Simulation summary

crystal, symmetry, case, theory, computed E_gap [eV]
BeZnSe₂, No. 160, +2% uniaxial deformation along [0001], LC-ωPBE, 7.9
Pb₂Zn₂S₃Te, No. 6, using the Pb₂Cd₂S₃Te cell parameters, HISS, 2.2
ZrAs₂O₆F₂, No. 164, -, HSE06+D3, 5.9
HfPtSi, No. 216, -, PBE0, 2.4